Simulation summary

* strontium scandate (SrSc$_2$O$_4$) (Cmcm), neutral Sc monovacancy, 42 atoms per supercell: r2SCAN average outward displacement of the defect's nearest neighbors 0.158 angstrom, greatest distance moved by any host atom 0.333 angstrom
* AgF$_2$H (R$\bar{3}$m), neutral H monovacancy, 32 atoms per supercell: r2SCAN average outward displacement of the defect's nearest neighbors 0.478 angstrom, greatest distance moved by any host atom 0.478 angstrom